[LAK on r2SCAN geometries] amorphous InGaZnO4 cooled from the melt at 270 K/ps, O atom (bonded to 3 In and 1 Zn; 3.53 Å from the defect) at interstitial H (charge +1; as a hydroxyl; nearest metals In at 2.5 Å, Zn at 2.5 Å, Zn at 2.7 Å, Zn at 2.7 Å and In at 2.7 Å) (remark: such values missed their lab check; a learned potential made the glass): C_Q (e²qQ/h) of ¹⁷O = 1.69 MHz
[HSE06 on r2SCAN geometries] In-Ga-Zn oxide (amorphous, 2:1:2 metal atomic ratio), O atom (bonded to 1 In, 1 Ga and 2 Zn; to 1 Ga and 2 Zn without the defect; 2.80 Å from the defect) at interstitial H (charge -1; as a hydroxyl; nearest metals Zn at 2.4 Å, In at 2.5 Å, Zn at 2.7 Å, Zn at 2.7 Å and In at 2.9 Å) (remark: such values missed their lab check; a learned potential made the glass; metals trap two of the electrons, and in HSE06 such forms are almost never as stable as charge +1; includes a lasting rearrangement of the glass; the sign means little, as η is near 1): C_Q (e²qQ/h) of ¹⁷O = -2.94 MHz
[HSE06 on r2SCAN geometries] a-In2O3, O atom (bonded to 4 In at 2.15 to 2.17 Å), melt-quench model no. 4, without defects (remark: such values missed their lab check; a learned potential made the glass): C_Q (e²qQ/h) of ¹⁷O = -2.09 MHz
[HSE06 on r2SCAN geometries] amorphous In-Ga-Zn oxide (In:Ga:Zn = 1:3:2), O atom (bonded to 2 Ga and 1 Zn; 3.62 Å from the defect) (the lower in coupling of 2 such) at interstitial H (charge -1; as a hydroxyl; nearest metals Ga at 2.4 Å, Zn at 2.6 Å, In at 2.9 Å, Zn at 3.0 Å and Zn at 3.0 Å) (remark: such values missed their lab check; a learned potential made the glass; metals trap two of the electrons, and in HSE06 such forms are almost never as stable as charge +1; includes a lasting rearrangement of the glass): C_Q (e²qQ/h) of ¹⁷O = 4.54 MHz
[HSE06 on r2SCAN geometries] In-Ga-Zn oxide (amorphous, 1:1:2 metal atomic ratio), O atom (bonded to 1 In and 3 Zn; 2.58 Å from the defect) at an O vacancy holding one H (charge -1; as H on metal; the missing O was bonded to 1 In and 2 Zn; nearest metals Zn at 1.6 Å, Zn at 1.9 Å, In at 2.0 Å, Zn at 3.0 Å and Zn at 3.1 Å) (remark: such values missed their lab check; a learned potential made the glass; it may ionize in a larger cell; metals trap two of the electrons, and in HSE06 such forms are almost never as stable as charge +1; the sign means little, as η is near 1): C_Q (e²qQ/h) of ¹⁷O = 2.06 MHz
[HSE06 on r2SCAN geometries] In-Ga-Zn oxide (amorphous, 1:3:6 metal atomic ratio), O atom (bonded to 1 Ga and 3 Zn at 1.89 to 2.13 Å), melt-quench model no. 2, without defects (remark: such values missed their lab check; a learned potential made the glass): C_Q (e²qQ/h) of ¹⁷O = 2.22 MHz
[LAK on r2SCAN geometries] In-Ga-Zn oxide (amorphous, 3:1:2 metal atomic ratio), O atom (bonded to 3 In and 1 Zn; 2.97 Å from the defect) at an O vacancy (charge +2; the missing O was bonded to 2 In and 1 Ga; nearest metals Ga at 2.4 Å, In at 2.6 Å, Ga at 3.2 Å, In at 3.3 Å and Zn at 3.4 Å) (remark: such values missed their lab check; a learned potential made the glass): C_Q (e²qQ/h) of ¹⁷O = -2.63 MHz
[r2SCAN] a-Ga2O3, O atom (bonded to 3 Ga; 3.80 Å from the defect) at an O vacancy (charge 0; the missing O was bonded to 3 Ga; nearest metals Ga at 1.5 Å, Ga at 1.6 Å, Ga at 2.2 Å, Ga at 3.4 Å and Ga at 3.5 Å) (remark: such values missed their lab check; a learned potential made the glass): C_Q (e²qQ/h) of ¹⁷O = 5.26 MHz, electric-field-gradient (EFG) asymmetry η = 0.84